DFT results

Task: estimate the RPA@PBEsol//r2SCAN+rVV10 result for HNMe2 adsorbed on amorphous SiO2 with 4.1 OH per nm² (coverage 0.69 per nm², intact) (remark: the same calculation in CCSD(T)-corrected RPA+rSE missed its lab check; one small patch, and a learned potential made the glass; the surface is metastable, as it has a lower form; at best metastable, as a reacted form is lower in r2SCAN+rVV10).
Answer: adsorbate binding energy Eb (more negative = stronger binding) -0.81 eV

Task: estimate the ωB97M-V//r2SCAN+rVV10 result for CO on Si(100)-(2×1) where every dimer carries one OH on one atom and one H on the other, the OH always on the same side of the row (not dissociated, surface concentration 0.85E14 cm-2) (remark: not checked against measurements; at best metastable, as a reacted form is lower in r2SCAN+rVV10).
Answer: adsorbate binding energy Eb (more negative = stronger binding) -0.20 eV

Task: estimate the r2SCAN+rVV10 result for SiMeCl3 adsorbed on hydroxylated α-Al2O3(0001), with 15.3 bridging OH per nm² (coverage 0.73 per nm², intact) (remark: not checked against measurements).
Answer: adsorbate binding energy Eb (more negative = stronger binding) -0.53 eV